Calculated properties

[DFT-PBE] Al1 Cr2 N3 Ti2 (P63mc, no. 186), -3% biaxial strain in the (0001) plane: lattice strain Δd/d0 of the (0001) planes = 1.942 %
[DFT-r2SCAN] Al1 Nb3 Pt1 Ta3 (R3, no. 146), +0.75% biaxial strain in the (0001) plane: lattice strain Δd/d0 of the (0001) planes = -0.738 %
[DFT-r2SCAN] TaNbW5Mo (R3m), -0.8% biaxial strain in the (0001) plane: lattice strain Δd/d0 of the (0001) planes = 0.794 %
[DFT-PBEsol] Ga1 In5 N6 (P3m1, no. 156), -1.5% biaxial strain in the (0001) plane: lattice strain Δd/d0 of the (0001) planes = 1.077 %
[DFT-PBE] Pd3Ni3GeSi2 (P-6), +1.5% biaxial strain in the (0001) plane: lattice strain Δd/d0 of the (0001) planes = -2.251 %
[DFT-r2SCAN] Ge6 Si5 Sn1 (P3m1, no. 156), -1.5% biaxial strain in the (0001) plane: lattice strain Δd/d0 of the (0001) planes = 0.564 %
[PBE+D3(BJ)] portlandite CaH2O2, -0.75% biaxial strain in the (0001) plane: lattice strain Δd/d0 of the (0001) planes = 0.407 %
[DFT-PBE] 4H-SiC, +0.75% biaxial strain in the (0001) plane: lattice strain Δd/d0 of the (0001) planes = -0.140 %
[DFT-PBEsol] Al1 Ga7 P8 (P3m1, no. 156), -1% biaxial strain in the (0001) plane: lattice strain Δd/d0 of the (0001) planes = 0.407 %
[DFT-PBEsol] Hf7 V1 (P-6m2, no. 187), -2% biaxial strain in the (0001) plane (remark: doubtful): lattice strain Δd/d0 of the (0001) planes = 1.834 %
[DFT-PBEsol] Ge1 Mg1 N2 (P3m1, no. 156), -1% biaxial strain in the (0001) plane: lattice strain Δd/d0 of the (0001) planes = 0.481 %
[DFT-r2SCAN] 2H-SiGe, +4.5% biaxial strain in the (0001) plane (remark: doubtful): lattice strain Δd/d0 of the (0001) planes = -1.050 %
[r2SCAN+rVV10] ScGeSbTe4 (R3m), -2% biaxial strain in the (0001) plane: lattice strain Δd/d0 of the (0001) planes = 2.063 %
[PBE+D3(BJ)] Mo1 S3 Se1 W1 (P3m1, no. 156), -2% biaxial strain in the (0001) plane: lattice strain Δd/d0 of the (0001) planes = 0.718 %
[DFT-PBEsol] Ga2BAl3N6 (P31m), +1% biaxial strain in the (0001) plane: lattice strain Δd/d0 of the (0001) planes = -0.500 %
[DFT (LDA)] B2 N1 P1 (R3m, no. 160), +1% biaxial strain in the (0001) plane: lattice strain Δd/d0 of the (0001) planes = -0.249 %
[DFT-PBE] As2 Cu4 K1 (R-3m, no. 166), +3% biaxial strain in the (0001) plane: lattice strain Δd/d0 of the (0001) planes = -1.570 %
[DFT-PBE] Au7In3Sn2Bi3 (P3m1), -0.5% biaxial strain in the (0001) plane: lattice strain Δd/d0 of the (0001) planes = 0.866 %
[PBE+D3(BJ)] HfSSe (P3m1), -1.2% biaxial strain in the (0001) plane: lattice strain Δd/d0 of the (0001) planes = 0.456 %
[DFT-PBEsol] InGa4As2Sb3 (R3m), +2% biaxial strain in the (0001) plane: lattice strain Δd/d0 of the (0001) planes = -0.996 %
[DFT-PBE] CuPt-ordered InGaAs2, +0.8% biaxial strain in the (0001) plane: lattice strain Δd/d0 of the (0001) planes = -0.391 %
[DFT-r2SCAN] Cu2 In1 O4 Sc1 (P-3m1, no. 164), -3% biaxial strain in the (0001) plane: lattice strain Δd/d0 of the (0001) planes = 1.734 %
[PBE+D3(BJ)] Mo1 Nb3 S7 Se1 (P3m1, no. 156), +1% biaxial strain in the (0001) plane: lattice strain Δd/d0 of the (0001) planes = -0.354 %
[DFT-PBEsol] IrRhCu6 (P-6m2), +2.4% biaxial strain in the (0001) plane: lattice strain Δd/d0 of the (0001) planes = -1.831 %